formula, symmetry, case, method, remark, result
amorphous InGaZnO4 quenched at 3 K/ps, -, "O atom (bonded to 2 In and 1 Zn; 2.15 Å from the defect) at interstitial H (charge +1; as a hydroxyl; nearest metals Zn at 2.4 Å, Zn at 2.5 Å, In at 2.6 Å, In at 2.8 Å and Ga at 3.3 Å)", DFT (r2SCAN), such values missed their lab check; a learned potential made the glass, ¹⁷O quadrupolar coupling constant C_Q 6.00 MHz; EFG asymmetry parameter η 0.35
C, Fd-3m, "O on C's site next to a vacancy of C, charge -2, spin 1, about Cs symmetry, nucleus: C with 4 C at 1.54 to 1.55 Å, 5.14 Å from the atom with the most spin, mean of 2 alike", PBEsol on HSE06 geometries, -, isotropic ¹³C hyperfine coupling constant 12.4 MHz; ¹³C anisotropic hyperfine parameter b (A∥ = a + 2b) 1.68 MHz; atomic spin population (Voronoi partitioning) 0.026 electrons
gaseous SiH2FCl⁻, -, "doublet, anion of: chlorofluorosilane", ωB97X-D3(BJ), the ion is at best metastable, zero-point vibrational energy 0.516 eV; lowest harmonic frequency 198 cm⁻¹; highest harmonic frequency 2144 cm⁻¹
a 5-atom Mo cluster on α-cristobalite SiO2(101) with 4.9 single silanols per nm², -, "lowest form found, unreacted with the surface", r2SCAN+rVV10, this method missed its lab check; may include a change of the surface itself; rests on an intact structure that is metastable against reacting with the surface, E_b/n relative to isolated adatoms (positive = attractive) 2.39 eV; detachment energy of one atom to an isolated adatom 3.42 eV; E_form per atom (vs. bulk metal) 3.22 eV; binding energy per atom relative to free atoms (positive = bound) 2.77 eV; energy to split into supported clusters of 3 and 2 atoms 4.41 eV
"lone Ni atom on a free-standing 1H-MoS2 sheet, one layer thick, with Nb substituting for one Mo", -, as adsorbed, r2SCAN+rVV10, this method missed its lab check, normal distance to the central plane of the 2D layer 2.61 Å
"dissociative electron ionisation of an isolated AgBr molecule into Ag⁺, neutral Br and 2 outgoing electrons", -, -, ωB97M-V//ωB97X-D3(BJ), "not checked against measurements; includes a large, rough spin-orbit shift", thermochemical onset at 0 K 10.13 eV
a-HfO2 with 6.7 F/nm², -, "ligand transfer F* + SiHCl(CH3)2 → Cl* + SiHF(CH3)2, which hands Cl to a top Hf atom (originally bonded to 5 F and 1 O), 1.19 nm² surface cell", HSE06-D3(BJ)//r2SCAN+rVV10, "not checked against measurements; one patch of a glass that a learned potential made; the surface is metastable, as it has a lower form", E_ads before reaction (negative = bound) -1.18 eV; energy of the separated products relative to the separated reactants -0.16 eV; E(adsorbed products) − E(separated reactants) -0.76 eV; E_des of the gaseous product 0.60 eV
one N atom replacing one O atom in amorphous In-Zn oxide (In:Zn atomic ratio 5:1), -, "original O-site coordination: 1 Zn + 2 In at 1.90, 2.09 and 2.22 Å, respectively", hybrid DFT (HSE06), "a learned potential made the glass; not checked against measurements, and a related check on crystals missed; the RPA puts such levels lower in energy; one site in one model", charge-state transition level (+/-) under the CBM -0.27 eV
"Mo replacing Si at the coincidence heterointerface of the tetragonal polymorph of MoSi2, (110) face, and the Ta-terminated (0001) face of WC-prototype TaN", -, "antisite coverage of 1 per 0.71 nm², lattice matching 4:9 (surface cells), θ = 0.1°, ε(TaN) = 2.8%, 2.5%", DFT (PBEsol), "the same calculation in r2SCAN missed its lab check; an idealized interface, with no sites tried inside the TaN; the conductor would break within itself first", "per-antisite change in the ideal work of separation (Rice–Wang), TaN fracture surface, negative if embrittling 1.80 eV"
bare Pt(111) slab, -, "HfCl4 adsorbed on a full inhibitor layer of acetylacetone (enol) (bound by Hacac → C5H7O2* + ½ H2; 2.4 per nm²), less one molecule per cell,, at a gas pressure of 10 Pa, in a 1.67 nm² simulation cell", transition-state theory on r2SCAN+rVV10, not checked against measurements; with estimated vibrations, "log10(θ) at adsorption-desorption equilibrium for the intact molecule, 250 °C, reactions ignored 0.0"
reaction Co(CH2CHCH2)* → Co* + CH2CHCH2* on Si-terminated CoSi2(111) precovered with 16.1 Si per nm², -, surface cell area 1.12 nm², optB88-vdW//rev-vdW-DF2, this method puts whole depositions too far uphill, ΔE_rxn (species adsorbed separately) 0.34 eV
gaseous PMe2(NCO)⁻, -, "doublet, in loosely held pieces, anion of: (isocyanato)dimethylphosphine", ωB97X-D3(BJ), the ion is at best metastable, charge on the P atom from Hirshfeld population analysis (HPA) -0.01 e; Hirshfeld N_α − N_β for the P atom 0.81
As in place of one Si atom 5.1 Å below the Si-terminated C49-TiSi2(021) surface, -, axes a < c < b, BEEF-vdW on rescaled rev-vdW-DF2 geometries, the same calculation in rev-vdW-DF2 missed its lab check on pure metals; the real surface would probably be partly covered by its own adatoms, "energy change on replacing one silicon atom with arsenic drawn from gaseous AsH3 less 3/2 H2, the removed atom going to solid silicon -0.31 eV"
amorphous In-Ga oxide (In:Ga = 1:1), -, "In atom (with a share of the trapped electrons; neighbours O at 2.07, 2.13, 2.20 and 2.22 Å; nearest metal Ga at 2.99 Å; 1.97 Å from the defect) at an O vacancy (charge 0; the missing O was bonded to 3 In; nearest metals In at 1.8 Å, In at 2.0 Å, In at 2.0 Å, Ga at 3.2 Å and In at 3.6 Å)", HSE06 on r2SCAN geometries, "such values missed their lab check, which had only other elements; a learned potential made the glass", ¹¹⁵In quadrupolar coupling constant C_Q -221 MHz; EFG asymmetry parameter η 0.32
zinc-blende InP, F-43m, "interstitial In, charge +3", DFT (r2SCAN), "such values missed their lab check, which had only other elements; one k-point can split like atoms by about 0.3 eV", "initial-state In 3d BE shift vs. pristine bulk (one atom, 0.0 Å from defect center) 1.59 eV; initial-state E_B(defective) − E_B(pristine) for P 2p, averaged over 4 atoms 2.6 Å from the defect center 1.11 eV; initial-state E_B(defective) − E_B(pristine) for In 3d, averaged over 6 atoms 3.2 Å from the defect center 1.02 eV; initial-state E_B(defective) − E_B(pristine) for P 2p, averaged over 5 atoms 5.0 Å from the defect center 0.66 eV"
gaseous ZrF4(OMe2), -, name: (dimethyl ether)tetrafluorozirconium, PBE0-D3(BJ)//ωB97X-D3(BJ), not checked against measurements, IE_v 11.44 eV; adiabatic ionization potential (cation consists of loosely bound fragments) 10.06 eV
ZnCl on Mo(110), -, -, optB88-vdW//rev-vdW-DF2, "the same calculation in rev-vdW-DF2 missed its lab check; some starts fell apart, so it may be short-lived", "E_form (ref. Zn(s), HCl(g), H2(g)) -1.98 eV"
"initially bare Cu(111), then modified (added F: 1.5 per nm²)", -, "recoil ejection of Cu from the surface, kick along the outward normal to the Cu atom, which has 9 Cu-Cu and 1 Cu-F bonds to the surface and lies 1.40 Å below the highest atom, 0.66 nm² cell at 0 K, one trajectory after a recoil of 5.706 eV", r2SCAN molecular dynamics, "may be off, as the trajectory didn't conserve energy well", potential energy change at 121.97 fs 4.50 eV; potential energy change at 154.66 fs 4.96 eV
gaseous HfClBr3, -, name: tribromochlorohafnium, ωB97M-V//ωB97X-D3(BJ), -, Br 4p character of the orbital vacated on vertical ionization 100 %; RMS radius of the orbital vacated by vertical ionization 2.6 Å
β-Si3N4, P6_3/m, "Ti_{Si}–V_{N} pair, charge -2, spin 1/2, on the N site with 3 Si at a mean 1.74 Å, about Cs symmetry, nucleus: Ti with 3 N at 2.00 to 2.02 Å, part of the defect and with the most spin", DD-PBE0 on HSE06 geometries, "transition-metal guests' couplings missed their lab check; the orbital term is left out, and may be large", "axial component of the ⁴⁷Ti hyperfine tensor, (A∥ − a_iso)/2 -11.8 MHz"
Rh(111) (clean surface), -, "C atom (in C10H10Co2O4; bonded to O and Co, and to Rh of the surface) of reacted dicobalt hexacarbonyl tert-butylacetylene (split into C10H10Co2O4 (on Rh) and 2 × CO (on Rh)), surface coverage 1.01 nm⁻²", PBEsol ΔSCF on r2SCAN+rVV10 geometries, "its lab check passed, but had no case like this; other products may be lower", C 1s XPS peak position on a Fermi-referenced binding-energy scale calibrated with one measured line 285.53 eV
reaction [Pb(H2O)6]²⁺ + C2H7NO ⇌ [Pb(C2H7NO)(H2O)4]²⁺ + 2 H2O in aqueous solution, -, "ligand, in any protonation state: ethanolamine", ωB97M-V/SMD//B3LYP-D4 with no outer waters, this method missed its lab check; the method's mean absolute error on like measurements is 8.1 log units, log10 of the complex formation constant at 25 °C 5.5; Δ_rG° at 25 °C -31.4 kJ mol⁻¹
Al(CH3)3* on Al/Rh-terminated RhAl(110), -, -, RPBE//rev-vdW-DF2, the same calculation in rev-vdW-DF2 missed its lab check, "adsorption energy (negative values indicate binding) -0.42 eV; E_form (ref. Al(s), CH4(g), H2(g)) 1.68 eV"
*SiF3N(CH3)2 → *N(CH3)2 + *SiF3 on the Si-terminated (112) facet of tetragonal-phase MoSi2, -, -, r2SCAN+rVV10//rev-vdW-DF2, not checked against measurements, ΔE_rxn (species adsorbed separately) -0.52 eV
gaseous SiF3(OtBu), -, name: (tert-butoxy)trifluorosilane, r2SCAN-D4//ωB97X-D3(BJ), not checked against measurements, IE_v 10.71 eV; AIE 9.81 eV; EA_ad (anion is a loosely bound fragment complex) 0.40 eV; vertical detachment energy of the anion (weakly bound fragments) 3.33 eV
an O vacancy near the interface of SiO2 on Si3N4, -, "5.2 Å into the amorphous SiO2 from interface 2, at a site bonded to 2 Si, Fermi level at the VBM of amorphous Si3N4, against O2 molecules", hybrid DFT (HSE06), one site in one model; not checked against measurements, defect formation energy in charge state +1 5.52 eV; defect formation energy in charge state 0 5.28 eV
CH3CH(CH3)C(CH3)CH3 on Ru(10-11), -, -, rev-vdW-DF2, -, q_Bader(ads) -0.12 e; adsorption-induced work function change at a coverage of one adsorbate per 0.93 nm² -1.16 eV; highest-frequency harmonic mode of the adsorbate 3025 cm⁻¹
"gas-phase dissociative ionization e⁻ + Ir(MeCp)(C4H6) → Ir(MeCp)⁺ + 1,3-C4H6 + 2 e⁻", -, ligand: butadiene, r2SCAN-D4//ωB97X-D3(BJ), not checked against measurements, thermochemical onset at 0 K 11.10 eV
gas-phase dissociation GeMe3(OtBu)⁺ → GeMe2(OtBu) + CH3⁺, -, -, ωB97M-V//ωB97X-D3(BJ), not checked against measurements, 0 K dissociation energy 4.54 eV
GeS2 glass, -, "reaction Ge-S + HF → Ge-F + H-S of one molecule with one Ge-S bond, a single typical 2.26 Å bond between the attacked Ge (bound to 4 S) and the leaving S (bound to 2 Ge, bond angle 82°)", r2SCAN+rVV10, not checked against measurements; a learned potential made the glass, energy of the pre-reaction complex relative to the gas-phase molecule and the bare glass -0.01 eV
H2S on an unsupported h-BN monolayer, -, "non-dissociative adsorption, θ = 0.74 nm⁻²", RPA@PBEsol//r2SCAN+rVV10, not checked against measurements, E_ads (negative for stable adsorption) -0.12 eV
polar Pca2₁ phase of ZrO2 with 12.5 cat.% La and F on 6.25% of anion sites, -, "stress-free, single Zr28La4O60F4 special quasirandom structure, collective polarization reversal through the nonpolar tetragonal intermediate", DFT (PBEsol), not checked against measurements, "energy barrier for polarization reversal 43.0 meV per formula unit; reaction energy of polarization switching, E_final − E_initial, without dopant rearrangement 33.7 meV per formula unit; switched charge density along c divided by two (P_s) 42.2 μC/cm2"